First-principles data

- Sr3PbSn2O9 [P-3m1]: CHGNet 0.3.0 (machine-learned potential) cell volume per atom 14.5 Å³ per atom
- HfSiC2 [R3m], +2.25% axial strain in the [0001] direction: PBEsol cell volume per atom 13.1 Å³ per atom
- BaPdSi [P2_13]: PET-OMat-S (machine-learned potential) cell volume per atom 25.9 Å³ per atom
- AgAuGa2S8 [P-1]: MACE-MPA-0 (machine-learned potential) cell volume per atom 20.3 Å³ per atom